First-principles data

Q: What does transition-state theory on r²SCAN+rVV10 give for the reaction Si-OH + H2S → Si-SH + H2O of one molecule with one Si-OH bond in Si36O75H6 model of amorphous SiO2 with a 1:6 OH-to-Si ratio (one representative site: d(Si–O) = 1.61 Å, ∠Si–O–H = 120°, attacked Si neighbors 4 O, leaving O neighbors 1 H + 1 Si) (remark: not checked against measurements; the glass is a bond-switching model; no tunnelling or back reaction)?
A: The log10 of the frequency factor in s⁻¹ at 900 °C, zero-point term included is 12.7.